DFT results

formula; method; remark; result
SbTa gate electrode on Al2O3; r2SCAN with HSE06 band edges; "a learned potential made the glass; doubtful"; hole injection barrier 3.67 eV
Al0.5Hf0.5O1.07N0.46 on a GaN substrate; r2SCAN with hybrid band edges; a learned potential made the glass; valence band offset (barrier for holes) 0.150 eV
amorphous Al2Mg2O5 on GaN; r2SCAN with hybrid band edges; a learned potential made the glass; valence band offset (barrier for holes) 1.55 eV
CoRu on amorphous HfO2; r2SCAN with HSE06 band edges; "a learned potential made the glass; doubtful"; hole injection barrier 3.47 eV